First-principles data

r2SCAN+rVV10 gives initially bare tetragonal SrTiO3(001), TiO2-ended, after adsorbing 14.9 HCl per nm² (1.21 nm² cell) (remark: a rebuilt layer, which a real surface needn't reach; from a provisional projection) a mean ICOHP of the intact back bonds to Sr, Ti before the modification (lifted surface O bonded to 1 H of the added atoms) of -4.24 eV and a mean ICOHP of the intact back bonds to Sr, Ti after the modification (lifted surface O bonded to 1 H of the added atoms) of -2.99 eV.